Calculated properties

| Formula | Space group | System | Theory | Computed smallest direct gap [eV] |
|---|---|---|---|---|
| WSSe | - | two-dimensional structure, uniaxial strain εyy = +3%, y in-plane and ⊥ shortest lattice vector | PBE0@PBE | 2.735 |
| Li2ZrMoO6 | R-3, No. 148 | - | PBE+U | 2.308 |